* P-3m1 Pd3P2S8 (0001) with a P-6m2 WC (11-20) overlayer: r²SCAN+rVV10 closest atomic contact across the interface 1.74 Å, interface dipole -0.892 eV
* Rh on ZnTe(110): r²SCAN interface energy E_int 0.923 J m-2
* P-3m1 PtSe2 (0001) with an I4/mmm TiH2 (101) overlayer: r²SCAN+rVV10 work of separation per unit area 0.836 J m-2, closest atomic contact across the interface 2.43 Å, Φ(TiH2) − Φ(PtSe2) -0.785 eV
* Pnma TiSi (110) with a Fd-3m HfW2 (100) overlayer: r²SCAN+rVV10 work of separation per unit area 4.17 J m-2, closest atomic contact across the interface 2.44 Å, Φ(HfW2) − Φ(TiSi) -0.215 eV
* Au (111) coating on KTaO3 (110) (cubic perovskite type): r²SCAN+rVV10 with HSE06 band edges electron injection barrier 0.197 eV
* Pnma CuSbS2 (001)/Fd-3m Si (100) interface: r²SCAN+rVV10 with HSE06 band edges valence band step from Si to CuSbS2 -0.0715 eV, conduction band step from Si to CuSbS2 0.452 eV
* Fm-3m Au(100) on R-3m NaInSe2(10-14): r²SCAN+rVV10 (remark: this method failed a lab check: work of separation) work of separation per unit area 0.895 J m-2
* R-3m MgCN2 (01-12)/R-3m RbSmS2 (10-11) interface: r²SCAN+rVV10 with HSE06 band edges (remark: 4f levels left out) valence band step from RbSmS2 to MgCN2 -0.205 eV, conduction band step from RbSmS2 to MgCN2 1.73 eV
* Pd3Ca gate on a-HfO2: r²SCAN with HSE06 band edges (remark: a learned potential made the glass; doubtful) hole injection barrier 3.87 eV
* P-62m Pd2Si(10-10) on R-3m Bi2Se3(0001): r²SCAN+rVV10 closest atomic contact across the interface 2.59 Å, interface dipole -0.100 eV
* F-43m AlAs (110)/I-42d AgAlTe2 (101) interface: r²SCAN+rVV10 with HSE06 band edges valence band step from AgAlTe2 to AlAs -0.0356 eV, conduction band step from AgAlTe2 to AlAs -0.0178 eV
* Hf2TcIn (Fm-3m): r²SCAN theoretical density 12.30 g cm⁻³, energy relative to competing phases 185 meV per atom, cohesive energy 5.62 eV atom⁻¹, density of states at the Fermi level 0.43 per eV per atom
* I4/mmm TaNi2 (110) with a Fm-3m NiSi2 (111) overlayer: r²SCAN+rVV10 work of separation per unit area 3.67 J m-2, closest atomic contact across the interface 2.26 Å, Φ(NiSi2) − Φ(TaNi2) -0.131 eV
* Im-3m W (110) with a Fm-3m HfB12 (110) overlayer: r²SCAN+rVV10 work of separation per unit area 5.73 J m-2, closest atomic contact across the interface 2.12 Å, Φ(HfB12) − Φ(W) 0.137 eV
* R-3m TlSbTe2 (0001) with a Cmc21 MoP2 (111) overlayer: r²SCAN+rVV10 (remark: this method failed a lab check: work of separation) work of separation per unit area 0.537 J m-2
* Fm-3m K2S (111) with a P63/mmc Mo2GaC (0001) overlayer: r²SCAN+rVV10 (remark: this method failed a lab check: work of separation) work of separation per unit area 0.536 J m-2
* R-3m Bi2Te3(0001) on Fm-3m Li2O(111): r²SCAN+rVV10 work of separation per unit area 0.293 J m-2, closest atomic contact across the interface 2.88 Å, interface dipole 0.478 eV
* P63/mmc WSe2 (0001) with a R-3m BaNiF6 (11-20) overlayer: r²SCAN+rVV10 work of separation per unit area 0.380 J m-2, closest atomic contact across the interface 2.83 Å, interface dipole 2.04 eV
* P63/mmc K3Sb(0001) on P63/mmc Al5C3N(0001): r²SCAN+rVV10 work of separation per unit area 0.272 J m-2, closest atomic contact across the interface 3.42 Å, interface dipole -0.452 eV
* P63/m PrBr3 (10-10)/P2/c GdTaO4 (010) interface: r²SCAN+rVV10 with HSE06 band edges (remark: 4f levels left out) valence band step from GdTaO4 to PrBr3 1.17 eV, conduction band step from GdTaO4 to PrBr3 -0.118 eV
* Fm-3m Al(111) on Pnnm In4Se3(010): r²SCAN+rVV10 closest atomic contact across the interface 2.62 Å, interface dipole -0.393 eV
* Immm CsS (101)/P42/mnm MgH2 (110) interface: r²SCAN+rVV10 with HSE06 band edges valence band step from MgH2 to CsS 1.18 eV, conduction band step from MgH2 to CsS -0.993 eV
* I41/a CaWO4 (001) with a P63/mmc Re (10-11) overlayer, coincidence cell 2: r²SCAN+rVV10 closest atomic contact across the interface 2.01 Å, interface dipole 1.10 eV
* MnPb gate on a-HfO2: r²SCAN with HSE06 band edges (remark: a learned potential made the glass; doubtful) hole injection barrier 3.79 eV
* Mo (110) coating on Sc2O3 (110) (bixbyite type): r²SCAN+rVV10 with HSE06 band edges electron injection barrier 1.45 eV
* P-3m1 CaMg2N2(0001) on Fm-3m HfO2(111): r²SCAN+rVV10 work of separation per unit area 1.71 J m-2, closest atomic contact across the interface 1.97 Å, interface dipole -0.976 eV
* P4/nmm NdOCl(001) on P42/mnm TiO2(100): r²SCAN+rVV10 with HSE06 band edges (remark: 4f levels left out) valence band step from TiO2 to NdOCl 0.440 eV, conduction band step from TiO2 to NdOCl 3.00 eV
* Cmcm TiSi2 (021) contact on Cmcm CaPtO3 (110): r²SCAN+rVV10 with HSE06 band edges (remark: this method failed a lab check: a barrier's change between two metals on one substrate) electron injection barrier 2.15 eV, hole injection barrier 0.955 eV
* In0.1875Al0.3125Ga0.5P–GaAs heterointerface on a (001) GaAs substrate: HSE06 + spin-orbit coupling conduction band step from In0.1875Al0.3125Ga0.5P to GaAs -0.0903 eV, valence band step from GaAs to In0.1875Al0.3125Ga0.5P -0.551 eV, computed E_g(In0.1875Al0.3125Ga0.5P) 1.95 eV, computed E_g(GaAs) 1.30 eV
* F-43m BN (110) with a C2221 Y3TaO7 (010) overlayer: r²SCAN+rVV10 work of separation per unit area 1.21 J m-2, closest atomic contact across the interface 1.40 Å, interface dipole -0.620 eV
* Na in contact with AlAs (001): r²SCAN with HSE06 band edges (remark: this method failed a lab check: a barrier's change between two contacts on one III–V crystal; this method failed a lab check: a barrier's change between two nitrides or other such compounds on Si or Ge) electron injection barrier 0.602 eV, hole injection barrier 1.39 eV
* stannite Cu2HgSiTe4: r²SCAN+rVV10 shear elastic modulus 24 GPa, modulus of elasticity in tension 63 GPa